First-principles data

## EtSH adsorbed on fluorinated α-Al2O3(0001), with 15.3 bridging F per nm², coverage 0.73 per nm², intact
r2SCAN+rVV10 results
net charge of the adsorbed species by Bader partitioning: 0.02 e
adsorption-induced change in vacuum level, ΔE_vac: 0.12 eV

## AlClI3 adsorbed on Al/Co-terminated CoAl(110)
rev-vdW-DF2 results
remark: some starts fell apart, so it may be short-lived
net charge of the adsorbed species by Bader analysis: -0.36 e
Δφ on adsorption at 0.91 nm² per adsorbate: -0.25 eV
maximum harmonic vibrational wavenumber of the adsorbate: 512 1/cm

## CH2C(CH2)NH2 adsorbed on Si-terminated CoSi2(111)
rev-vdW-DF2 results
net charge of the adsorbed species by Bader analysis: -0.55 e
Δφ on adsorption at 1.12 nm² per adsorbate: -1.16 eV
maximum harmonic vibrational wavenumber of the adsorbate: 3520 1/cm

## HI adsorbed on fluorinated monoclinic HfO2(-111), with 18.3 F per nm², coverage 0.76 per nm², intact
r2SCAN+rVV10 results
remark: the surface is metastable, as it has a lower form; a bond of the surface opens
net charge of the adsorbed species by Bader partitioning: 0.10 e
adsorption-induced change in vacuum level, ΔE_vac: -0.20 eV

## Mo(cyclo[C(CHCH3)CHCHCHCH])(EtCp) adsorbed on Mo(110)
rev-vdW-DF2 results
net charge of the adsorbed species by Bader analysis: -1.27 e
Δφ on adsorption at 1.75 nm² per adsorbate: -1.04 eV
maximum harmonic vibrational wavenumber of the adsorbate: 3143 1/cm

## CH3C/Ru(10-11) adsorption system
rev-vdW-DF2 results
net charge of the adsorbed species by Bader analysis: -0.51 e
Δφ on adsorption at 0.93 nm² per adsorbate: -0.36 eV
maximum harmonic vibrational wavenumber of the adsorbate: 2973 1/cm

## H2 on O/Ir(111) at an O precoverage of 5.8 atoms/nm², in-plane cell area 1.03 nm²
rev-vdW-DF2 results
remark: a stray imaginary mode, so a lower structure may lie near; an adsorbed state may be short-lived; only a state on top of the layer, and a chemisorbed one may have been missed
net charge of the adsorbed species by Bader analysis: 0.01 e
ΔΦ (after minus before adsorption): -0.05 eV
maximum harmonic vibrational wavenumber of the adsorbate: 4197 1/cm

## AlCl2 adsorbed on Rh(111)
rev-vdW-DF2 results
remark: some starts fell apart, so it may be short-lived
net charge of the adsorbed species by Bader analysis: 0.67 e
Δφ on adsorption at 1.01 nm² per adsorbate: 0.39 eV
maximum harmonic vibrational wavenumber of the adsorbate: 531 1/cm